Calculations on Ru8BeSn15 in Imm2 with WC yield a density of states within about 0.4 eV of the Fermi energy of 0.648 states/eV per atom. Calculations on a neutral Cd vacancy (site 5 of 6) in Cd6SSe4Te in Cm (36-atom cell) with DFT-HSE06 yield a computed largest eigenvalue gap in the neighborhood of the Fermi level of 1.403 eV and a computed E_gap (HOMO-LUMO) of 0.000 eV. With DFT-PBEsol, we obtain for a (100)-oriented surface of Fe2CoNi3 in Cmmm (3.5 Å film) an E_surf of 2.73 J m⁻². With DFT-r2SCAN, we obtain for Au4Bi4O4SeS3 in Imm2 a ΔE_mix vs. Cmme AuBiOS and Cmme AuBiOSe of 1.988 meV/atom. With DFT-PBEsol, we obtain for Rb3RhF6 in P-1 a computed largest eigenvalue gap in the neighborhood of the Fermi level of 2.155 eV and a computed E_gap (HOMO-LUMO) of 2.155 eV. Calculations on Na2LaSbS4 in P2/m with HSEsol yield a harmonic mean of the directional hole effective masses of 0.456 mₑ, a Voigt–Reuss–Hill shear modulus of 27.06 GPa, a Young's modulus E in the Hill approximation of 67.72 GPa, a Γ-point frequency of the computational cell's topmost phonon branch of 275.1 1/cm, a Poisson's ratio (Voigt–Reuss–Hill average) of 0.251 and a polycrystalline longitudinal sound velocity of 4.610 km s⁻¹. With DFT-r2SCAN, we obtain for a neutral In vacancy defect (Vac_In) (next to 1 N) in ordered In1.5Ga1.5N2As in Cm (36-atom cell, from the pure elements) a defect formation energy of 0.32 eV. Calculations on a slab model of the (100) surface of CsHSe (about 10 Å thick (on the ordered crystal's own axes), with Tl for the outermost Cs) with DFT-PBEsol yield a z_max − z_min of the atomic positions of 6.054 angstrom and a nearest-neighbour separation between a substitutional atom and the host film of 2.872 angstrom.